Calculations on Ni₂ZrLa [P4/mmm] with DFT (r2SCAN) yield an intraband plasma frequency of 4.92 eV, a √⟨v_F²⟩ of 4.40 ×10⁵ m/s, a ρλ of 9.69 ×10⁻¹⁶ Ω m², a lowest Drude plasma frequency of 3.88 eV, a plasma frequency along the direction where it is highest of 5.36 eV and a ρ_0λ along the best axis of 8.38 ×10⁻¹⁶ Ω m².
With DFT (r2SCAN), we obtain for Pt₂YLa [Amm2] an intraband plasma frequency of 4.56 eV, a √⟨v_F²⟩ of 5.48 ×10⁵ m/s, a ρλ of 13.6 ×10⁻¹⁶ Ω m², a lowest Drude plasma frequency of 3.52 eV, a plasma frequency along the direction where it is highest of 5.16 eV and a ρ_0λ along the best axis of 11.2 ×10⁻¹⁶ Ω m².
With DFT (r2SCAN), we obtain for SrAg5Ge2 [Immm] an intraband plasma frequency of 4.69 eV, a √⟨v_F²⟩ of 7.45 ×10⁵ m/s, a ρλ of 17.4 ×10⁻¹⁶ Ω m², a lowest Drude plasma frequency of 4.36 eV, a plasma frequency along the direction where it is highest of 5.05 eV and a ρ_0λ along the best axis of 15.5 ×10⁻¹⁶ Ω m².
With DFT (r2SCAN), we obtain for InSc₄SbO [Cmcm] an intraband plasma frequency of 2.08 eV, a √⟨v_F²⟩ of 2.51 ×10⁵ m/s, a ρλ of 29.8 ×10⁻¹⁶ Ω m², a lowest Drude plasma frequency of 1.88 eV, a plasma frequency along the direction where it is highest of 2.23 eV and a ρ_0λ along the best axis of 26.2 ×10⁻¹⁶ Ω m².
Calculations on AlGaPt₂La [P4/nmm] with DFT (r2SCAN) yield an intraband plasma frequency of 4.59 eV, a √⟨v_F²⟩ of 5.01 ×10⁵ m/s, a ρλ of 12.4 ×10⁻¹⁶ Ω m², a lowest Drude plasma frequency of 2.44 eV, a plasma frequency along the direction where it is highest of 5.35 eV and a ρ_0λ along the best axis of 9.16 ×10⁻¹⁶ Ω m².
With DFT (r2SCAN), we obtain for NbCoZn [P-62m] an intraband plasma frequency of 2.01 eV, a √⟨v_F²⟩ of 2.35 ×10⁵ m/s, a ρλ of 31.2 ×10⁻¹⁶ Ω m², a lowest Drude plasma frequency of 1.94 eV, a plasma frequency along the direction where it is highest of 2.14 eV and a ρ_0λ along the best axis of 27.7 ×10⁻¹⁶ Ω m².
Calculations on Ga₃CuSr₄ [Pmm2] with DFT (r2SCAN) yield an intraband plasma frequency of 2.76 eV, a √⟨v_F²⟩ of 3.42 ×10⁵ m/s, a ρλ of 23.8 ×10⁻¹⁶ Ω m², a lowest Drude plasma frequency of 1.60 eV, a plasma frequency along the direction where it is highest of 3.40 eV and a ρ_0λ along the best axis of 16.5 ×10⁻¹⁶ Ω m².
With DFT (r2SCAN), we obtain for Ga₄InMg₅ [P4/mmm] an intraband plasma frequency of 9.28 eV, a √⟨v_F²⟩ of 13.7 ×10⁵ m/s, a ρλ of 8.23 ×10⁻¹⁶ Ω m², a lowest Drude plasma frequency of 9.11 eV, a plasma frequency along the direction where it is highest of 9.36 eV and a ρ_0λ along the best axis of 8.17 ×10⁻¹⁶ Ω m².
Calculations on Fe₂Y₂Si₂C [C2/m] with DFT (r2SCAN) yield an intraband plasma frequency of 1.43 eV, a √⟨v_F²⟩ of 2.02 ×10⁵ m/s, a ρλ of 52.9 ×10⁻¹⁶ Ω m², a lowest Drude plasma frequency of 1.14 eV, a plasma frequency along the direction where it is highest of 1.59 eV and a ρ_0λ along the best axis of 42.0 ×10⁻¹⁶ Ω m².
With DFT (r2SCAN), we obtain for IrCo₃ [Pnma] an intraband plasma frequency of 4.18 eV, a √⟨v_F²⟩ of 3.27 ×10⁵ m/s, a ρλ of 10.8 ×10⁻¹⁶ Ω m², a lowest Drude plasma frequency of 4.03 eV, a plasma frequency along the direction where it is highest of 4.30 eV and a ρ_0λ along the best axis of 10.1 ×10⁻¹⁶ Ω m².
With DFT (r2SCAN), we obtain for HfNiPdZn [F-43m] an intraband plasma frequency of 5.50 eV, a √⟨v_F²⟩ of 5.68 ×10⁵ m/s and a ρλ of 9.46 ×10⁻¹⁶ Ω m².
Calculations on RbCu4S3 [P4/mmm] with DFT (r2SCAN) yield an intraband plasma frequency of 2.12 eV, a √⟨v_F²⟩ of 2.63 ×10⁵ m/s, a ρλ of 29.9 ×10⁻¹⁶ Ω m², a lowest Drude plasma frequency of 0.96 eV, a plasma frequency along the direction where it is highest of 2.51 eV and a ρ_0λ along the best axis of 21.9 ×10⁻¹⁶ Ω m².
With DFT (r2SCAN), we obtain for Pt₂Nb₃Ti₄ [P3̄m1] an intraband plasma frequency of 3.40 eV, a √⟨v_F²⟩ of 3.62 ×10⁵ m/s, a ρλ of 16.9 ×10⁻¹⁶ Ω m², a lowest Drude plasma frequency of 2.90 eV, a plasma frequency along the direction where it is highest of 3.62 eV and a ρ_0λ along the best axis of 14.7 ×10⁻¹⁶ Ω m².
Calculations on ZnPtSr₂N [P2₁/m] with DFT (r2SCAN) yield an intraband plasma frequency of 3.15 eV, a √⟨v_F²⟩ of 4.85 ×10⁵ m/s, a ρλ of 28.2 ×10⁻¹⁶ Ω m², a lowest Drude plasma frequency of 1.42 eV, a plasma frequency along the direction where it is highest of 4.85 eV and a ρ_0λ along the best axis of 15.0 ×10⁻¹⁶ Ω m².
With DFT (r2SCAN), we obtain for Ta2Se3 [P21/m] an intraband plasma frequency of 2.01 eV, a √⟨v_F²⟩ of 2.89 ×10⁵ m/s, a ρλ of 39.1 ×10⁻¹⁶ Ω m², a lowest Drude plasma frequency of 1.39 eV, a plasma frequency along the direction where it is highest of 2.74 eV and a ρ_0λ along the best axis of 22.8 ×10⁻¹⁶ Ω m².
Calculations on Ir₅AuS₈ [F4̄3m] with DFT (r2SCAN) yield an intraband plasma frequency of 1.34 eV, a √⟨v_F²⟩ of 1.73 ×10⁵ m/s, a ρλ of 51.0 ×10⁻¹⁶ Ω m² and a transport spin polarization P_t of 100 %.